Computed values

HSE06 predicts that (V_O + N) near the interface of polar-oriented GaN with overlying SiO2 (0.7 Å into the amorphous SiO2 from interface 1, the Ga face, (0001), of GaN against SiO2) (remark: one site in one model; this method missed its lab check) has a +1/0 trap level above the GaN valence band edge of 0.80 eV and a 0/-1 trap level above the GaN valence band edge of 1.94 eV.
TASK gives Al2SiO5/GaN(0001) with N_O near the interface (0.8 Å into the amorphous Al2SiO5 from interface 1, the Ga face, (0001), of GaN against Al2SiO5, at a site bonded to 2 Al + 1 Ga) (remark: one site in one model; a metastable level in HSE06; the glass itself may hold the carrier; not converged with the cell's size; the same calculation in HSE06 missed its lab check) a +1/0 trap level above the GaN valence band edge of 0.12 eV.
HISS predicts that a V_N carrying 2 extra H atoms near the Al2O3/GaN(0001) heterointerface (1.5 Å into the GaN from interface 1, the Ga face, (0001), of GaN against Al2O3) (remark: one site in one model; the same calculation in HSE06 missed its lab check) has a +1/-1 trap level above the GaN valence band edge of 3.45 eV.
HSE06 predicts that an N dangling bond (backed by two Si and one Ga) near the interface of Si3N4 on the polar faces of GaN (1.3 Å into the amorphous Si3N4 from interface 1, the Ga face, (0001), of GaN against Si3N4) (remark: one site in one model; the carrier is trapped on other atoms nearby; this method missed its lab check) has a 0/-1 trap level above the GaN valence band edge of 1.05 eV.
HSE06 gives an Al vacancy near the interface of pseudomorphic Al0.25Ga0.75N on GaN(0001) (3.5 Å into the Al0.25Ga0.75N from interface 2, the N face, (000-1), of GaN against Al0.25Ga0.75N, at a site bonded to 4 N) (remark: one site in one model; a metastable level; the defect moves or rebonds away from this site; this method missed its lab check) a +3/+2 trap level above the GaN valence band edge of 0.87 eV, a thermodynamic transition level (+3/+2), energy below the conduction band edge of GaN of 2.35 eV, a +3/+2 trap level above the Al0.25Ga0.75N valence band edge of 1.11 eV and a thermodynamic transition level (+3/+2), energy below the conduction band edge of Al0.25Ga0.75N of 2.61 eV.
r²SCAN predicts that a Ga vacancy near the interface of pseudomorphic Al0.5Ga0.5N on GaN(0001) (1.0 Å into the Al0.5Ga0.5N from interface 2, the N face, (000-1), of GaN against Al0.5Ga0.5N, at a site bonded to 4 N) (remark: one site in one model; the same calculation in HSE06 missed its lab check) has a 0/-1 trap level above the GaN valence band edge of 0.82 eV, a -1/-2 trap level above the GaN valence band edge of 1.27 eV and a -2/-3 trap level above the GaN valence band edge of 1.60 eV.
HSE06 gives oxygen vacancy near the interface of (0001)-oriented GaN with HfO2 (3.7 Å into the amorphous HfO2 from interface 1, the Ga face, (0001), of GaN against HfO2, at a site bonded to 3 Hf) (remark: one site in one model; one charge is only metastable; the glass itself may hold the carrier; not converged with the cell's size; this method missed its lab check) a +1/0 trap level above the GaN valence band edge of 4.07 eV, a thermodynamic transition level (+1/0), energy below the conduction band edge of GaN of -0.86 eV, a Fermi level above the amorphous HfO2 VBM at which charge states +1 and 0 have equal formation energy of 4.94 eV and a CTL (+1/0) depth below the a-HfO2 CBM of 0.62 eV.